Calculated properties

r²SCAN+SOC run on Mg6La4CuAg (Fmm2) finished: D(E) averaged from about 0.4 eV below to about 0.4 eV above E_F = 0.783 states/eV per atom
DFT-PBEsol run on Ta8CoSi3 (P422) finished: D(E) averaged from about 0.4 eV below to about 0.4 eV above E_F = 0.666 states/eV per atom
PBEsol+SOC run on Co2Ni (P-3m1) finished: D(E) averaged from about 0.4 eV below to about 0.4 eV above E_F = 1.149 states/eV per atom, max. atomic spin moment m_s = 1.634 μ_B, largest absolute orbital contribution to an atom's magnetic moment = 0.068 μ_B
DFT-r2SCAN run on L12 VNi3 (remark: doubtful) finished: D(E) averaged from about 0.4 eV below to about 0.4 eV above E_F = 0.948 states/eV per atom
DFT-r2SCAN run on SrCaZn4Bi4 (C2/m, No. 12) finished: D(E) averaged from about 0.4 eV below to about 0.4 eV above E_F = 0.066 states/eV per atom, ω_max(Γ) of the simulation cell = 163.4 1/cm, mixing energy relative to CaZn2Bi2 and SrZn2Bi2 in the P-3m1 structure = 3.271 meV/atom
DFT-HSE06 run on Nb2VAu9 (P-3m1, No. 164) finished: D(E) averaged from about 0.4 eV below to about 0.4 eV above E_F = 0.474 states/eV per atom, degree of spin polarisation around E_F = 6.55 %, max. atomic spin moment m_s = 2.768 μ_B
DFT-r2SCAN run on CaIn2Si2 (C2/m) finished: D(E) averaged from about 0.4 eV below to about 0.4 eV above E_F = 0.127 states/eV per atom, ω_max(Γ) of the simulation cell = 311.9 1/cm
HSE03 run on Fe2As (P4/nmm) finished: D(E) averaged from about 0.4 eV below to about 0.4 eV above E_F = 0.435 states/eV per atom, degree of spin polarisation around E_F = -38.66 %, max. atomic spin moment m_s = 3.185 μ_B [observed: ordered moment = 1.28 μB (for Fe, 290 K, Fe I site)]
DFT-PBEsol run on Cd3HgTl4Cl4 (I-42m) finished: D(E) averaged from about 0.4 eV below to about 0.4 eV above E_F = 0.099 states/eV per atom, ω_max(Γ) of the simulation cell = 113.3 1/cm, mixing energy relative to HgTlCl and CdTlCl in the P4/nmm structure = -4.355 meV/atom
DFT (LDA) run on Pd3O8 (R-3, No. 148) finished: D(E) averaged from about 0.4 eV below to about 0.4 eV above E_F = 0.524 states/eV per atom
DFT-PBEsol run on CaIn4Sb2 (C2/m) finished: D(E) averaged from about 0.4 eV below to about 0.4 eV above E_F = 0.476 states/eV per atom, ω_max(Γ) of the simulation cell = 177.5 1/cm
DFT-HSE06 run on SrMgPdSi2 (F222, No. 22) finished: D(E) averaged from about 0.4 eV below to about 0.4 eV above E_F = 0.274 states/eV per atom
HSE03 run on Mg3La2Ag (Pmm2) finished: D(E) averaged from about 0.4 eV below to about 0.4 eV above E_F = 0.731 states/eV per atom
HSE12s run on HfScCo (Ima2, No. 46) finished: D(E) averaged from about 0.4 eV below to about 0.4 eV above E_F = 0.842 states/eV per atom, ω_max(Γ) of the simulation cell = 255.0 1/cm
DFT (LDA) run on Y2ZrC3 (C2/m, No. 12) finished: D(E) averaged from about 0.4 eV below to about 0.4 eV above E_F = 0.636 states/eV per atom
MS-B86bl run on CrIr2 (Fmmm, No. 69) finished: D(E) averaged from about 0.4 eV below to about 0.4 eV above E_F = 0.904 states/eV per atom
DFT-r2SCAN run on Ir2SiGe3 (Pm) finished: D(E) averaged from about 0.4 eV below to about 0.4 eV above E_F = 0.363 states/eV per atom, ω_max(Γ) of the simulation cell = 413.0 1/cm, mixing energy relative to IrGe2 and IrSi2 in the Pnnm structure = -4.100 meV/atom
BLYP run on Ta3NbAs4Se4 (Pm, No. 6) finished: D(E) averaged from about 0.4 eV below to about 0.4 eV above E_F = 0.549 states/eV per atom
DFT (LDA) run on Ru4AlGa3 (Im-3m) finished: D(E) averaged from about 0.4 eV below to about 0.4 eV above E_F = 0.783 states/eV per atom, G_Hill = 110.5 GPa, modulus of elasticity (Hill average) = 288.2 GPa, ω_max(Γ) of the simulation cell = 332.6 1/cm, mixing energy relative to RuAl and RuGa in the Pm-3m structure = -3.708 meV/atom, ν_H = 0.304
r²SCAN+SOC run on ZrNb2ReS8 (P3m1, No. 156), (0001)-plane biaxial strain: +1.6% (remark: doubtful: the cells may be in different spin or electronic states, so their differences needn't come from the stated change) finished: D(E) averaged from about 0.4 eV below to about 0.4 eV above E_F = 0.449 states/eV per atom, max. atomic spin moment m_s = 0.541 μ_B
AM05 run on Zr3Ta2Al (Cmmm, No. 65) finished: D(E) averaged from about 0.4 eV below to about 0.4 eV above E_F = 1.123 states/eV per atom
optB88-vdW run on Hg7Se5Te2 (R-3m) (remark: doubtful) finished: D(E) averaged from about 0.4 eV below to about 0.4 eV above E_F = 0.444 states/eV per atom
DFT-PBEsol run on ZrSc2Pt3Pd3In3 (Imm2, No. 44), (100)-plane biaxial strain: +1% finished: D(E) averaged from about 0.4 eV below to about 0.4 eV above E_F = 0.519 states/eV per atom, strain energy = 2.430 meV/atom, average in-plane stress (tensile positive) = 2.185 GPa
HISS+SOC run on Zr2CO (P4/mmm, No. 123) finished: D(E) averaged from about 0.4 eV below to about 0.4 eV above E_F = 0.294 states/eV per atom, ω_max(Γ) of the simulation cell = 576.2 1/cm
DFT-HSE06 run on Ba3Sc2ZrO9 (P-3m1, No. 164), (11-20) biaxial strain, ε_∥ = +4.5%, ε_⊥ = 0 finished: D(E) averaged from about 0.4 eV below to about 0.4 eV above E_F = 0.607 states/eV per atom, strain energy = 52.12 meV/atom, average in-plane stress (tensile positive) = 11.31 GPa
DFT-PBEsol run on ordered ZrSi0.75Ge1.25 (Cm, No. 8) finished: D(E) averaged from about 0.4 eV below to about 0.4 eV above E_F = 0.308 states/eV per atom, G_Hill = 88.57 GPa, modulus of elasticity (Hill average) = 215.1 GPa, ω_max(Γ) of the simulation cell = 367.1 1/cm, mixing energy relative to ZrSi2 and ZrGe2 in the Cmcm structure = 14.44 meV/atom, ν_H = 0.214
DFT-HSE06 run on CoNiMn2 (P4/mmm, No. 123) finished: D(E) averaged from about 0.4 eV below to about 0.4 eV above E_F = 0.521 states/eV per atom, degree of spin polarisation around E_F = -62.61 %, max. atomic spin moment m_s = 3.738 μ_B, mixing energy relative to NiMn and CoMn in the Pm-3m structure = -18.42 meV/atom
TM run on Co2Ir2Ni (Cm, No. 8) finished: D(E) averaged from about 0.4 eV below to about 0.4 eV above E_F = 1.315 states/eV per atom, degree of spin polarisation around E_F = -12.77 %, max. atomic spin moment m_s = 1.582 μ_B
OFR2 run on NbO2 (Pa-3) finished: D(E) averaged from about 0.4 eV below to about 0.4 eV above E_F = 0.813 states/eV per atom
MS2 run on HT-TiPtGe (Pnma, No. 62) finished: D(E) averaged from about 0.4 eV below to about 0.4 eV above E_F = 0.425 states/eV per atom
MS1 run on Ir3PtSn8 (Pm-3m, No. 221) (remark: doubtful) finished: D(E) averaged from about 0.4 eV below to about 0.4 eV above E_F = 0.327 states/eV per atom
DFT-PBEsol run on ZrTi3N2 (Imma), at 8 GPa finished: D(E) averaged from about 0.4 eV below to about 0.4 eV above E_F = 0.517 states/eV per atom